DFT results

formula & space group & system & method & remark & result \\
\hline
In$_{2}$O$_{2}$Y$_{5}$ (011) & Imma & - & r2SCAN+rVV10 & - & specific surface energy 1.07 J/m2 \\
GaAlSb2 & R3m & - & r2SCAN+rVV10 & - & V/N 28.9 A^3/atom \\
BCLi (0001) & P6$_{3}$/mmc & - & DD-RSH-CAM, as a correction to r2SCAN & - & E$_{vac}$ − E$_{CBM}$ (DD-RSH-CAM) -0.17 eV; DD-RSH-CAM ionization potential of the most stable surface 1.48 eV \\
AsRh$_{2}$Sn & Pmn2$_{1}$ & - & DFT (r2SCAN) & - & ΔH$_{f}$ -0.53 eV atom⁻¹ \\
N$_{8}$TaTi$_{7}$ & Fm$\bar{3}$m & - & DFT (r2SCAN) & - & density ρ 6.76 g/cm3; decomposition energy (negative if stable) 30 meV per atom; cohesive energy E$_{c}$ 6.78 eV atom⁻¹; D(E$_{F}$) 0.39 per eV per atom \\
In$_{2}$MgTe$_{4}$ & R$\bar{3}$m & - & the study of doping limits (r2SCAN+rVV10, against HSE06's band edges) & - & n-type dopability limit below the conduction-band minimum (CBM) -0.015 eV; lowest Fermi level attainable by p-type doping, referenced to the VBM 0.44 eV \\
Hg$_{3}$I$_{4}$In & Cmcm & - & r2SCAN+rVV10 & - & ΔH$_{f}$ -0.35 eV atom⁻¹ \\
InTe$_{2}$ & Pnnm & - & r2SCAN+rVV10 & - & ΔH$_{f}$ -0.29 eV atom⁻¹ \\
Ge$_{3}$La$_{2}$Rh & P6/mmm & - & DFT (r2SCAN) & - & V/N 22.9 A^3/atom \\
Ga$_{2}$Mg$_{2}$Se$_{5}$ & P$\bar{3}$m1 & - & r2SCAN+rVV10 & - & shear modulus of elasticity 23 GPa; Young's modulus (Y) 57 GPa \\
BiO$_{3}$Sr (0001) & R3 & - & DFT (r2SCAN) & - & specific surface energy 0.79 J/m2 \\
Au$_{2}$BaPd$_{3}$ (10$\bar{1}$1) & P6/mmm & - & DFT (r2SCAN) & - & work function Φ 4.20 eV \\
Sc2ZrOs2Cd & P-3m1 & - & DFT (r2SCAN) & - & γ (most stable face and termination) 1.23 J/m2; work function of the most stable termination of the lowest-energy surface 2.89 eV \\
Cr$_{4}$Re (121) & I4/m & - & DFT (r2SCAN) & - & specific surface energy 2.78 J/m2 \\
Mg2ZnS3 & Cmc21 & anion: S & DFT (r2SCAN) & - & energy change on hydrolysis to give H$_{2}$S -0.43 eV per H₂O \\
Be$_{2}$HP & R$\bar{3}$m & - & hybrid DFT (HSE06) & - & ΔH$_{f}$ -0.12 eV atom⁻¹ \\
luzonite-type In$_{0.25}$Ga$_{0.75}$P & - & - & G0W0 from r2SCAN & - & bandgap calculated with G0W0 2.24 eV \\
FeGaV$_{6}$ & Pm$\bar{3}$ & - & DFT (r2SCAN) & - & K$_{0}$ 174 GPa \\
Ba$_{3}$InN (310) & C2/m & - & DFT (r2SCAN) & - & specific surface energy 0.43 J/m2 \\
AlIn$_{2}$N$_{3}$ & Cmc2$_{1}$ & - & DFT (r2SCAN) & no self-trapped carrier was found & self-trapping energy E$_{ST}$ of a hole 0.00 eV \\
Fe7Co4Ga & P-1 & - & DFT (r2SCAN) & - & lowest antisite pair formation energy -0.06 eV \\
Br$_{3}$H$_{4}$NSn & Pnma & - & r2SCAN+rVV10 & - & magnetization M 0.00 Bohr magnetons per atom \\
AlBMo MAB phase (010) & - & - & BEEF-vdW, on RPBE's structures & - & adsorption energy ΔE_H calculated with the BEEF-vdW functional -0.66 eV; ΔE_CO* (BEEF-vdW) -1.42 eV; BEEF-vdW adsorption energy difference E$_{ads}$(H) − E$_{ads}$(CO) 0.76 eV \\
AlCu$_{4}$Sc (110) & Cmmm & - & DFT (r2SCAN) & - & specific surface energy 1.63 J/m2 \\
PtTe$_{2}$ & P$\bar{3}$m1 & - & r2SCAN+rVV10 & - & E$_{exfol}$ 25.7 meV/Å^2; E$_{exf}$ (no vdW term) 6.18 meV/Å^2 \\
InAsTe3 & P21/m & - & vdW-DF-cx & - & ΔH$_{f}$ -0.12 eV atom⁻¹ \\
Al$_{48}$Ge$_{11}$O$_{96}$Sn & C2/m & - & DFT (r2SCAN) & - & V/N 9.9 A^3/atom \\
Sr7Al12ReO24Se2 & Cm & - & DFT (r2SCAN) & - & max. atomic moment 1.54 μ_B; μ_0M_s 0.04 T \\
GaInMgO$_{4}$ & R3m & gap: HSE06, wavelength: 589, thickness: 500 & r2SCAN with independent particles and HSE06's gap, at long wavelengths & - & static refractive index in the independent-particle approximation 1.85; long-wavelength birefringence in the independent-particle approximation 0.029 \\
HoLiS$_{2}$ (10$\bar{1}$4) & R$\bar{3}$m & - & r2SCAN+rVV10 & - & specific surface energy 0.67 J/m2 \\
Co$_{3}$Mn$_{2}$Th & P6/mmm & - & DFT (r2SCAN) & - & ΔH$_{f}$ -0.07 eV atom⁻¹ \\
CdCuGaS$_{3}$ & C222$_{1}$ & - & r2SCAN+rVV10 & - & ΔH$_{f}$ -0.72 eV atom⁻¹ \\